{"compound": "TaRu7", "space_group": "P-6m2", "method": "DFT (r2SCAN)", "volume per atom [Å³/atom]": 14.0}
{"compound": "Ba2Ag6Zn3", "space_group": "P-62m, #189", "method": "DFT (r2SCAN)", "volume per atom [Å³/atom]": 23.3}
{"compound": "Fe2ZnC", "space_group": "R-3m, #166", "method": "DFT (r2SCAN)", "volume per atom [Å³/atom]": 10.5}
{"compound": "Zn3InGa2", "space_group": "C2/m, #12", "method": "DFT (r2SCAN)", "volume per atom [Å³/atom]": 18.2}
{"compound": "Fe2IrPt6", "space_group": "Fmmm, #69", "method": "DFT (r2SCAN)", "volume per atom [Å³/atom]": 14.6}
{"compound": "Zn2FeIrO6", "space_group": "P21/c, #14", "method": "r2SCAN+U", "volume per atom [Å³/atom]": 10.1}
{"compound": "KUPuBr6", "space_group": "P-31c", "method": "r2SCAN+U", "volume per atom [Å³/atom]": 39.7}
{"compound": "SrBeF4", "space_group": "P21/c", "method": "DFT (r2SCAN)", "volume per atom [Å³/atom]": 12.3}